DFT results

When the reaction Hf(NMe2)4 → HfC8H24N4(H)* (in which the surface's O-H bond parts, with what it took from the surface in brackets; Hf(NMe2)4 = tetrakis(dimethylamido)hafnium) at a full inhibitor layer of ethanol (bound by EtOH + OH* → C2H5O* + H2O; 5.9 per nm²) on a-HfO2 with a surface OH coverage of 6.7 per nm² (surface cell area 1.19 nm²) is calculated with rev-vdW-DF2//r²SCAN+rVV10 (remark: not checked against measurements; a product has no bond to the surface, and might desorb; one patch of a glass that a learned potential made), the energy change of reaction from isolated reactants to adsorbed products is 1.14 eV.
We ran optB88-vdW//rev-vdW-DF2 on the reaction CH3CCH3* → CH3CCH2* + H* on Si-terminated C49-TiSi2(021) (axes a < c < b) (remark: not checked against measurements) and found that its reaction energy with each species adsorbed separately is -0.25 eV.